Computed values

Within RPBE on rescaled r2SCAN geometries, an unsupported 1.88-nm-thick nanosheet with (110) faces, made of intermetallic Al3Sc [Pm-3m, no. 221] (13 atomic layers, both faces Al-terminated) is found to have a N(EF) of 0.489 states/(eV atom).
Within HSE06 ΔSCF on r2SCAN+rVV10 geometries, a Hf atom (in C6H18HfN3; bonded to 3 N, and to 2 O of the surface) of the adsorbed product of the step O-H* + Hf(NMe2)4 → O-Hf(NMe2)3* + HNMe2 on (111) facet of In2O3 in the bixbyite structure, hydroxylated to 3.4 bridging OH per nm² (coverage 0.56 per nm²) (remark: its lab check passed, but had no case like this; its calibration, in a metal, may not carry over; the product may have lower forms; less sure for a transition metal in a compound) is found to have a binding energy Eb of the hafnium 4f7/2 level with respect to the vacuum level of the surface without adsorbates (calibrated to one measured line) of 19.61 eV.